According to scalar-relativistic r2SCAN, an isolated system of one neutral iron atom and one neutral xenon atom (lowest electronic state identified) has an E_HOMO at R = 0.7 Å of -5.50 eV, an E_HOMO at R = 0.8 Å of -4.94 eV, an E_HOMO at R = 0.9 Å of -5.27 eV, an E_HOMO at R = 1 Å of -6.10 eV, an E_HOMO at R = 1.1 Å of -5.41 eV and an E_HOMO at R = 1.2 Å of -5.12 eV.
According to r²SCAN, the Zn_i defect in diamond-cubic Ge (charge state q = 0) has a zinc–germanium distance for the 4 closest germanium neighbors of 2.56 Å and a zinc–germanium separation for the 5th to 10th closest neighbouring germanium atoms of 2.88 Å.
According to RPBE on rescaled rev-vdW-DF2 geometries, Cl substituting for one Ir atom in the outermost plane of stepped Ir(211) (chlorine relaxes away from the ideal site) (remark: the same calculation in rev-vdW-DF2 missed its lab check on pure metals) has a ΔE for host + HCl(g) → host with Cl replacing one Ir + ½ H2(g) + Ir(s) of -0.55 eV and a seg. energy (ref. like site at depth 4.6 Å, negative favors this site) of -5.96 eV.
According to r²SCAN, Ce-doped polar orthorhombic Hf0.5Zr0.5O2 (Pca2₁) with Ce on 6.25% of cation sites (coherent with the (001) plane of the polar phase at +1% biaxial strain, in its own most stable orientation, one SQS supercell (Hf15Zr15Ce2O64)) (remark: not checked against measurements) has a min(apc, bpc, cpc) of 5.053 Å, a pseudocubic lattice parameter bpc, with apc ≤ bpc ≤ cpc of 5.129 Å and a longest pseudocubic lattice constant of 5.339 Å.
At the r2SCAN+rVV10 level, the reaction O(surface) + Cl2(g) → 2 Cl(surface) + 1/2 O2(g) on initially bare wurtzite ZnO(10-10) with 6.0 O/nm² each replaced by 2 Cl (surface unit cell of 1.34 nm²) (remark: not checked against measurements) shows a mean energy change of the reaction on going from zero to this coverage of -1.78 eV.
At the PBEsol ΔSCF on r2SCAN geometries level, the (Ge_Al + V_Al) complex in wurtzite AlN in No. 186 (charge -2, atom: N with 3 Al at 1.79 Å, 2.1 Å from the defect) (remark: such values missed their lab check) shows a ΔEB(N 1s) relative to the perfect crystal of -2.51 eV.
According to r2SCAN on r2SCAN+rVV10 geometries, intact adsorbed ZnEt2 on bare a-InGaZnO4 (adsorbed at a surface density of 0.86 × 10¹⁴ per cm²) (remark: one small patch, and a learned potential made the glass; at best metastable, as a reacted form is lower) has an E_vac(with adsorbate) − E_vac(without adsorbate) of -0.70 eV.
At the PBE0-D3(BJ) level, gaseous GeCl3(OAc) shows a Ge-Cl bond length (central atom to ligand) of 2.107 Å, a d_min(Ge-O), central atom to ligand of 1.789 Å, a longest Ge-O bond length, centre to ligand of 2.784 Å, an intrinsic atomic orbital charge on the central Ge of 1.19 e and a Bader charge of the central Ge atom of 2.12 e.
At the r2SCAN+rVV10 level, Hf(NMe2)4 adsorbed on TiN(111), with a full layer of O in the places of the next N, and H on one O in three (coverage 0.62 × 10¹⁴ cm⁻², molecular state) (remark: an idealized termination; at best metastable, as a reacted form is lower in r2SCAN+rVV10) shows a shortest non-bonded adsorbate H to surface Ti distance of 3.23 Å, a largest adsorption-induced change in Hf-N bond length of 0.017 Å and a largest adsorption-induced change in C-H bond length of 0.010 Å.
According to CCSD(T)//ωB97M-V, the gas-phase reaction BH2(vinyl) → BH3 + C2H2 (remark: not checked against measurements; the saddle lies below the separated products) has a single-step barrier height in enthalpy at 298 K of 178.4 kJ mol⁻¹.
At the optB88-vdW//rev-vdW-DF2 level, COOH* dissociation into CO* and OH* on Rh(211) (remark: the same calculation in rev-vdW-DF2 missed its lab check) shows a transition-state energy relative to the adsorbed reactant of 0.46 eV.
According to r2SCAN+rVV10//rev-vdW-DF2, the reaction CH2CH* → CH2C* + H* on Si-terminated MnP-type RhSi(011) (axes b < a < c) (remark: not checked against measurements) has a reaction energy with each species adsorbed separately of 0.47 eV.